Calculated properties

We ran one-shot HSE06 on r²SCAN+rVV10 orbitals and geometries on a free-standing (101) film of 6 cation layers cut from tetragonal (P42/nmc) ZrO2 (indexed on a 3.6 × 3.6 × 5.2 Å cell, bare, doped with 1 N for O and 1 F for O per 45 Å² cell, dopants in the middle layers) (remark: not checked against measurements) and found that its N solution energy with HF and NH3 as sources and H2O as sink is 1.768 eV per N.